Calculated properties

O25 Ti1 V9(001) slab (P2_1/m, monoclinic), on: anion | r2SCAN+U | H adsorption energy at an anion site -2.59 eV
MnAlTi5TaO16 (Cmm2), (100) surface, on: anion | r2SCAN+U | H adsorption energy at an anion site -2.93 eV
Fe5 Ge7 Na4 O24(1-10) slab (P1, triclinic), on: anion | r2SCAN+U | H adsorption energy at an anion site -2.38 eV
Cu1 Nd3 O6(110) slab (P2/m, monoclinic), on: anion | r2SCAN | H adsorption energy at an anion site -1.52 eV
Pb2HfO6 (P42/mnm), (110) surface, on: anion | r2SCAN | H adsorption energy at an anion site -2.27 eV
O28 Pa3 Si3 Th1 V5(001) slab (P1, triclinic), on: anion | r2SCAN | H adsorption energy at an anion site -1.76 eV
O5 Ta1 V1(100) slab (Pnma, orthorhombic), on: anion | r2SCAN+U | H adsorption energy at an anion site -0.28 eV
Sr2FeAlO5 (Ima2), (110) surface, on: anion | r2SCAN+U | H adsorption energy at an anion site -1.94 eV
nickel dichromate(001) slab (P2_1, monoclinic), on: anion | r2SCAN+U | H adsorption energy at an anion site -0.95 eV
Ni1 O24 Ti11(001) slab (Pmma, orthorhombic), on: anion | r2SCAN | H adsorption energy at an anion site -2.63 eV
Ca3 Li1 O6 Ru1(11-20) slab (R-3c, rhombohedral) | r2SCAN | H adsorption energy at an anion site -0.86 eV
Y2CrO6 (C2/c), (310) surface, on: anion | r2SCAN | H adsorption energy at an anion site -1.59 eV
PbZr2O6 (P21/c), (31-1) surface, on: anion | r2SCAN | H adsorption energy at an anion site -2.17 eV
La2MgMnO6 (P21/c), (11-2) surface, on: anion | r2SCAN+U | H adsorption energy at an anion site -1.62 eV
molybdenum trioxide(10-10) slab (P6_3/m, hexagonal), on: anion | r2SCAN | H adsorption energy at an anion site -0.48 eV
B2 Co1 O6 V1(01-12) slab (R-3, rhombohedral), on: anion | r2SCAN | H adsorption energy at an anion site -0.69 eV
Ni1 O8 Ti3(100) slab (Cmmm, orthorhombic), on: anion | r2SCAN+U | H adsorption energy at an anion site -2.68 eV
Al1 Co1 Nb10 O48 Sc10 Ta2(010) slab (P1, triclinic), on: anion | r2SCAN | H adsorption energy at an anion site -1.65 eV
CmTi2O6 (C2/m), (10-1) surface, on: anion | r2SCAN | H adsorption energy at an anion site -2.12 eV
gamma′-V2O5 (Pnma), (100) surface, on: anion | r2SCAN+rVV10 | H adsorption energy at an anion site -0.72 eV
Na11 Nb4 O16(110) slab (C2/m, monoclinic) | r2SCAN | H adsorption energy at an anion site -2.63 eV
Bi1 O6 Sc1 Sr2(001) slab (P2_1/c, monoclinic), on: anion | r2SCAN | H adsorption energy at an anion site -1.69 eV
Ba2 O13 Sr3 V3(0001) slab (P-3, trigonal) | r2SCAN+U | H adsorption energy at an anion site 0.59 eV
Mg3 Ni4 O8(01-12) slab (R-3m, rhombohedral), on: anion | r2SCAN+U | H adsorption energy at an anion site -1.79 eV